| Compound | Space group | System | Theory | Configurational energy relative to the ordered C2 structure containing 73% unlike pairs [meV per atom] |
|---|---|---|---|---|
| As3 Cs2 Mg2 P3 Zn6 | Fmm2, #42 | Fmm2 ordered phase, 47% dissimilar pairs | PET-OMat-S (machine-learned potential) | 3.099 |